First-principles data

RPBE//r2SCAN+rVV10 gives the reaction O-SiH2(NEt2)* + H2O → O-SiH(NEt2)(OH)* + H2 (co-reactant's ligand exchange; following O-H* + SiH2(NEt2)2 → O-SiH2(NEt2)* + HNEt2; the grafted Si is bonded to one O of the surface) on α-cristobalite SiO2(101) with 4.9 single silanols per nm² (1.63 nm² cell) (remark: not checked against measurements; includes a rearrangement after desorption) a desorption energy of the gaseous byproduct of -0.84 eV.